First-principles data

Q: What does HSE06 give for Hf2AgN (space group Cmcm)?
A: The formation energy from the elements is -0.95 eV/atom.

Q: What does r2SCAN+U give for LiCr(CO3)2 (space group R-3)?
A: The formation energy from the elements is -1.94 eV/atom.

Task: estimate the r2SCAN result for RhAu7 (space group Fm-3m).
Answer: formation energy from the elements 0.07 eV/atom

Task: estimate the HSE06+D3 result for germanium disulfide (space group P63mc).
Answer: formation energy from the elements -0.30 eV/atom
In experiments on GeS2 (phase not stated), the formation enthalpy is -125.4 kJ/mol (298 K).

Task: estimate the r2SCAN result for LiCa4B3N6 (space group Im-3m).
Answer: formation energy from the elements -1.34 eV/atom

Q: What does HSE06 give for LiNb2O5 (space group P1)?
A: The formation energy from the elements is -2.60 eV/atom.

Task: estimate the r2SCAN+rVV10 result for Sc4SiTe3 (space group Pm-3m).
Answer: formation energy from the elements -1.16 eV/atom

Task: estimate the r2SCAN result for ThSiTe (space group I4/mmm).
Answer: formation energy from the elements -1.01 eV/atom

Task: estimate the r2SCAN result for LiNdO2 (space group P21/c).
Answer: formation energy from the elements -3.03 eV/atom

Task: estimate the r2SCAN result for Ba2PdGa7 (space group P-4m2).
Answer: formation energy from the elements -0.54 eV/atom

Q: What does r2SCAN give for Sr2OsO3 (space group Immm)?
A: The formation energy from the elements is -2.14 eV/atom.

Task: estimate the r2SCAN result for RbYO2 (space group R-3m).
Answer: formation energy from the elements -2.96 eV/atom

Q: What does r2SCAN give for CuAlTeSe (space group Cc)?
A: The formation energy from the elements is -0.57 eV/atom.

Task: estimate the r2SCAN+rVV10 result for K3GdI6 (space group P21/c).
Answer: formation energy from the elements -1.66 eV/atom

Task: estimate the r2SCANh result for indium tellurate (space group P321).
Answer: formation energy from the elements -1.58 eV/atom

Q: What does r2SCAN give for MgB2C2 (space group Pnnm)?
A: The formation energy from the elements is -0.22 eV/atom.

Task: estimate the r2SCAN result for Ag2Au7 (space group P-31m).
Answer: formation energy from the elements -0.04 eV/atom

Q: What does r2SCAN+rVV10 give for Cd2TeS (space group P-4m2)?
A: The formation energy from the elements is -0.61 eV/atom.

Task: estimate the r2SCAN result for Cr3AlC2 (space group P63/mmc).
Answer: formation energy from the elements -0.06 eV/atom

Q: What does r2SCAN give for YNi4B (space group P6/mmm)?
A: The formation energy from the elements is -0.46 eV/atom.

Task: estimate the HSEsol result for InSbTe3 (space group R3m).
Answer: formation energy from the elements -0.22 eV/atom

Q: What does r2SCAN give for Zr3TlC (space group Pm-3m) (non-spin-polarized)?
A: The formation energy from the elements is -0.53 eV/atom.

Q: What does r2SCAN give for YNbPt6 (space group P4/mmm)?
A: The formation energy from the elements is -0.89 eV/atom.

Q: What does r2SCAN give for half-Heusler titanium cobalt antimonide (space group F-43m)?
A: The formation energy from the elements is -0.66 eV/atom.